* CaBiSbTiO₆ (R3): RPA@r²SCAN (remark: doubtful: the cell and its end members may not have kept one structure) energy of mixing from CaBi2TiO6 and CaSb2TiO6 in the R3 structure 32.66 meV/atom